Formula, Symmetry, Case, Method, Remark, Result
Ba2ZrTiO6, Fm-3m, -, PET-OMAD-S (machine-learned potential), -, volume 14 Å³ per atom
Ga3Te2S, "P3m1, No. 156", "ordered, space group P3m1, 33% unlike pairs", PET-MAD-S 1.6 (machine-learned potential), doubtful: a label or description may not fit the structure that was computed, energy relative to the P-3m1 order with 33% unlike pairs -0.009 meV/atom
W4Mo, Fmmm, -, PBE, -, calculated band gap 0.0 eV
AuCu3-type Pd3Mg, -, -, PBE, -, density of states within about 0.2 eV of the Fermi level 1.003 states/eV per atom; shear modulus (Hill average) 40.15 GPa; Young's modulus (Hill average) 109.1 GPa; elastic constant C11 155.2 GPa; elastic constant C12 114.6 GPa; elastic constant C44 63.20 GPa